DFT results

With PW91, we obtain for rock-salt HfN in Fm3̄m, no. 225 a density of states within about 0.4 eV of the Fermi level of 0.297 states/eV per atom.